DFT results

r²SCAN+rVV10 gives Mg(C5H5)2/Al(111) (clean surface) (coverage 0.91 per nm², intact) (remark: some Bader basins are ill defined) a net QTAIM charge of the adsorbate of -0.01 e.

rev-vdW-DF2 predicts that cyclo[CCH2CH2CHCHCH2CH2CH] adsorbed on the Ir(111) surface bearing 3.7 N per nm² (1.61 nm² cell) has a net atoms-in-molecules (AIM) charge of the adsorbate of -0.12 e, a work function shift upon adsorption of -0.82 eV and a top harmonic vibrational frequency of the adsorbed species of 3000 1/cm.

rev-vdW-DF2 predicts that CHC adsorbed on Al/Co-terminated CoAl(110) precovered with 6.6 O per nm² (0.91 nm² cell) has a net atoms-in-molecules (AIM) charge of the adsorbate of -1.27 e, a work function shift upon adsorption of -0.23 eV and a top harmonic vibrational frequency of the adsorbed species of 3107 1/cm.

rev-vdW-DF2 predicts that the SiHI2 adsorbate on the NiSi(111) slab with mixed Ni–Si termination and a pre-existing Ni adlayer of 7.8 atoms/nm² (1.16 nm² cell) (remark: an adsorbate has partly split; an adsorbed state may be short-lived) has a net atoms-in-molecules (AIM) charge of the adsorbate of 0.01 e, a work function shift upon adsorption of 0.00 eV and a top harmonic vibrational frequency of the adsorbed species of 2089 1/cm.